[PBE0-1/3] beta-gallium(II) sulfide [P63/mmc]: calculated VBM–CBM gap = 3.71 eV [experimental value: band gap = 2.5 eV]